DFT results

Calculations on the homogeneous gas reaction in which Rh(CH₂CHCH₂)₃ and Zn(C₂H₅)₂ swap ligands to yield Rh(CH₂CHCH₂)₂(C₂H₅) and Zn(CH₂CHCH₂)(C₂H₅) with r2SCAN-D4//ωB97X-D3(BJ) (remark: not checked against measurements) yield an enthalpy change of the reaction at 298 K of 50.2 kJ/mol.

With r2SCAN on HSE06 geometries, we obtain for a nearest-neighbor Ge_Al–Ti_Al pair in aluminum nitride (charge -1, spin 1/2, about Cs symmetry, nucleus: Al with 4 N at 1.83 to 1.91 Å, 3.29 Å from the atom with the most spin, mean of 2 alike) (remark: the isotropic part lacks core polarization) an a_iso(²⁷Al) of 8.46 MHz and a ²⁷Al dipolar hyperfine coupling b (A∥ = a_iso + 2b) of 0.72 MHz.

Calculations on the reaction Cu(iPr-amd)* → Cu* + iPr-amd* on Al-terminated θ-CuAl2(001) precovered with 16.4 H per nm² (1.83 nm² cell, iPr-amd: N,N'-diisopropylacetamidinate) with r2SCAN+rVV10//rev-vdW-DF2 (remark: the same calculation in rev-vdW-DF2 missed its lab check on clean surfaces' barriers; the surface itself rearranges; the layer rearranges into a higher form than its reference, and a lower one may exist; may include a further rebuilding of the surface; the barrier may be far too high, as the top wasn't joined to the reactant; no saddle, as the path falls straight to the products) yield an energy of the highest point on the proposed path relative to the adsorbed reactant of 0.97 eV.

With r2SCAN+rVV10//rev-vdW-DF2, we obtain for adsorbed SiH₃N(CH₃)₂ on the Ni/Si-terminated (111) surface of NiSi at a cyclopentadienyl precoverage of 1.9 nm⁻² (cell cross-section 1.54 nm^2) (remark: the same calculation in rev-vdW-DF2 missed its lab check on clean surfaces; an adsorbed state may be short-lived; it may split as it lands; the clean surface's cell may differ in width) a ΔΔE_ads vs. clean surface (positive = weaker binding) of 0.53 eV.

With ωB97X-D3(BJ), we obtain for the gas-phase ligand exchange Pt(CH2CHCH2)2 + SiCl(CH3)3 → Pt(CH2CHCH2)Cl + Si(CH2CHCH2)(CH3)3 a d(Pt-C) for the reacting bond of reactant 1 of 2.11 Å, a Mayer bond order of the first reactant's reacting platinum–carbon bond of 1.77, a Hirshfeld stockholder charge of the first reactant's platinum atom of 0.27 e, a length of the reacting Si–Cl bond in the second reactant of 2.08 Å, a MBO of the reacting Si–Cl bond in reactant 2 of 1.09 and a Hirshfeld charge at the Si center of the second reactant of 0.39 e.

Calculations on interstitial O near SiO₂ on polar GaN faces (0.2 Å into the GaN from interface 1, the Ga face, (0001), of GaN against SiO2, bonded to 4 Ga at charge +2, bonded to 3 Ga at charge -2) with hybrid DFT (HSE06) (remark: one site in one model; includes a wider rearrangement of the stack; the defect moves or rebonds away from this site; its depth differs with its charge; this method missed its lab check) yield a thermodynamic charge-state transition energy (+2/+1) from the valence band top of GaN of 0.98 eV, a thermodynamic transition level (+2/+1), energy below the conduction band edge of GaN of 2.23 eV, a defect level (+2/+1) above EV of a-SiO₂ of 2.02 eV, a (+2/+1) charge transition level below the CBM of amorphous SiO₂ of 5.45 eV, a thermodynamic charge-state transition energy (+1/0) from the valence band top of GaN of 1.35 eV and a thermodynamic transition level (+1/0), energy below the conduction band edge of GaN of 1.86 eV.

Calculations on an O atom (bonded to 4 Zn; 2.94 Å from the defect) at an O vacancy holding two H (charge +2; as one H on metal and a hydroxyl; the missing O was bonded to 2 In and 2 Zn; nearest metals Zn at 1.9 Å, Zn at 1.9 Å, In at 2.6 Å, In at 2.9 Å and Zn at 3.3 Å) in a-In-Zn-O (cation ratio In:Zn = 1:5) with DFT (r2SCAN) (remark: such values missed their lab check; a learned potential made the glass) yield a ¹⁷O QCC (C_Q) of -2.32 MHz and a ηQ of 0.49.

With vdW-DF2, we obtain for AlEt3 adsorbed on W(110), with half a layer of O in threefold hollows (2×1) (coverage 0.88 per nm², reacted: split into AlC4H10 (on O) and C2H5 (on W), 1 Al-C bond opened) (remark: not checked against measurements; counts from the monomer, though the vapour can be largely dimers; other products may be lower) a reactive adsorption energy relative to the gas-phase molecule (negative = exothermic) of -1.77 eV.

With r2SCAN molecular dynamics, we obtain for the recoil ejection of MoO from the surface of single-layer MoS₂ in which S has been replaced by O at a density of 8.6 per square nanometre (18.8 eV outward normal kick, whole MoO moiety with shared ligands, anchored by 3 Mo-S, 2 Mo-O and 2 O-Mo bonds, Mo 1.63 Å below the highest atom, 1.40 nm² cell, 0 K, 1 trajectory) a potential energy change at 86.98 fs of 12.61 eV, a potential energy change at 107.1 fs of 11.65 eV, a potential energy change at 129.14 fs of 12.31 eV, a potential energy change at 153.56 fs of 12.44 eV, a potential energy change at 179.08 fs of 12.50 eV and a potential energy change at 206.17 fs of 13.84 eV.

With RPBE, we obtain for diffusion of the Pd_Pt-V_Pt complex in platinum (path: the lowest for long-range travel) a diffusion barrier of 1.11 eV.

Calculations on the gas-phase conversion of SiHCl₃ to SiHCl₂OC(CH₃)(O) via protonolysis by CH₃C(O)OH with release of HCl with ωB97X-D3(BJ) yield an entropy of reaction at 298 K and 1 bar of -15.0 J/(mol K) and a ZPE correction to ΔH_rxn of -11.6 kJ/mol.

Calculations on W-N bond breaking at the oxidized surface of tungsten nitride (modeled by the cluster WO₂(OH)-NHWO₂OH) by an aqueous F⁻ etchant (extra explicit waters: 3, etchant: 1 M, path: new group binds to the metal first) with ωB97M-V/C-PCM//B3LYP-D4 (remark: this method missed its lab check; the metal has fewer neighbors than in many solids, so may react far more easily than its film; the metal may hold too few waters; ωB97M-V's barriers on metals are below measured ones; forms with a further bridge, which can be much lower, were left out) yield an effective activation Gibbs energy at 25 °C (maximum rise above the lowest preceding minimum, reactants included) of 52.8 kJ/mol and a log10(k_Eyring/s⁻¹) per bond at 25 °C with 1 mol/L etchant of 3.5.

With hybrid DFT (HSE06), we obtain for Sn on Ga's site next to a vacancy of As in zinc-blende GaAs (F-43m) (net spin 0 μB at charge 0 and 1 μB at charge -1) (remark: the same atoms are lower as another defect) a total mass-weighted distortion ΔQ (0/-1) of 5.29 amu^½ Å and a maximum ionic displacement between the 0 and -1 charge states of 0.57 Å.

With RPBE, we obtain for diffusion of the interstitial O along the coincidence interface of RhAl(110) with O-terminated α-quartz SiO2(0001) (10:6 surface unit cells, twist angle 0°, in-plane strain in SiO₂ of 0.9% and -1.1%) (remark: the same calculation in r2SCAN missed its lab check; an idealized interface; metastable, as the host can rebuild around the defect; some host atoms leave their sites in the lowest form) an Em along [001] of 1.31 eV, an Em along [1-10] of 1.18 eV, a minimum migration barrier over directions, relative to the bulk value of 0.80 eV and a migration barrier in the easiest direction minus the bulk's, plus the segregation energy of -1.52 eV.

Calculations on cleavage fracture on (311) planes in cubic ruthenium metal (Fm-3m, #225) (bulk interplanar distance at the cut d = 1.14 Å) with r2SCAN+rVV10 on r2SCAN geometries (remark: not checked against measurements; r2SCAN probably overstates the clean faces' magnetism) yield a work of cleavage into two relaxed (1×1) surfaces of 7.21 J m⁻², a rigid decohesion energy (sum over both surfaces, no relaxation) of 7.58 J m⁻² and a rigid-block cohesive strength estimated at the separation of maximum traction in r2SCAN of 42.2 GPa.

With LAK ΔSCF on r2SCAN geometries, we obtain for an amorphous oxide with a metal composition of In:Ga:Zn = 2:3:1 (non-defective cell, melt-quench realization 3) (remark: such values missed their lab check; a learned potential made the glass) a shift in the average binding-energy separation (O 1s minus In 3d) with respect to crystalline In₂O₃ of 0.20 eV, a change in the average O 1s − Ga 2p binding energy difference relative to crystalline β-Ga₂O₃ of -0.22 eV and a shift in the average binding-energy separation (O 1s minus Zn 2p) with respect to crystalline ZnO of -0.36 eV.